Li2TaNbO6 in R-3, -3.6% uniaxial strain along [0001], other dimensions held; DFT-PBEsol (remark: without LO-TO splitting); highest-frequency Γ mode without LO–TO splitting: 918 cm-1